Computed values

## Bi at the bcc Mo Σ5 (210)[001] symmetric tilt GB, substituting on the most compressed Mo site, one solute atom per 0.89 nm²
r2SCAN meta-GGA results
remark: this method missed its lab check
energy of the segregated solute minus that of the solute on a substitutional site in bulk Mo: -0.72 eV